ScRh6Al5 in Cmmm
functional: r²SCAN
volume-normalised absorption cross-section of a small spherical particle in water over 400–700 nm: 16 μm²/μm³
volume-normalised absorption cross-section of a small spherical particle in water over 700–1350 nm: 6.0 μm²/μm³

BiNSr3 in Pm-3m
functional: r2SCAN shifted to the HSE06 gap + SOC
absorption coefficient at 589 nm from direct transitions: 15 per μm
ideal solar conversion efficiency of a 0.5 micron thick PV cell without phonon-assisted absorption: 22.7 %

RbSe4Y in P4/nbm
functional: r2SCAN+rVV10
shear modulus G: 24.2 GPa
modulus of elasticity: 60.5 GPa
transverse contraction ratio: 0.25
calculated density: 4.89 g/cc
bulk modulus B: 38.8 GPa
universal elastic anisotropy (A_U): 1.4

Ba4Br2PtSe in P2/m
functional: r2SCAN+rVV10
bulk resistivity times mean free path along the axis where the product is largest: 234 ×10⁻¹⁶ Ω m²
current spin polarisation P: 32 %

Cl12Rb4RhSb in P4/mmm
functional: r2SCAN+rVV10
m* of holes parallel to the (001) plane: 2.1 m_e

Br5KRb4 in Immm
functional: r2SCAN + SOC
spin-splitting energy ΔE (VB): 0.00 meV
valence-band spin-splitting coefficient α: 0.00 eV Å
SOC-induced conduction-band spin splitting: 0.00 meV
CB spin-splitting coefficient α: 0.00 eV Å

Pb3Sr in Pm-3m
functional: r²SCAN
formation energy: -0.45 eV atom⁻¹

C17H12BrFN2O2 in P-1
functional: HSE
calculated VBM–CBM gap: 2.83 eV

Sc4CuAu2Zn in R-3m
functional: r²SCAN
CIELAB lightness: 65
colour parameter a*: 8
yellowness (b*): -1
colour coordinate C* (CIELAB): 8

BaGe2Sn2 in I4/mmm
functional: r²SCAN
N(E_F): 0.35 per eV per atom

CuO12Ru3Sr4 in Im-3m
functional: r²SCAN
first-neighbor distance r(Ru–O): 1.91 Å
first-neighbor distance r(Cu–O): 2.02 Å
first-neighbor distance r(Sr–O): 2.78 Å

Au2CuLa4Sb8 in I-42m
functional: r2SCAN+rVV10
unscreened Drude ħω_p: 4.44 eV
minimum unscreened plasma energy over polarizations: 2.18 eV
ħω of the lowest plasmon: 13.85 eV
α_s (opaque sample): 47 %
light transmittance τ_v of a 10 nm layer: 28 %
width of the photon-energy range with hyperbolic dispersion: 0.00 eV